{"formula": "LiCdAuSn", "sg": "F-43m", "xc": "DFT-LDA", "electronic DOS in a window of about ±0.2 eV centered on the Fermi energy [states/eV per atom]": 0.239}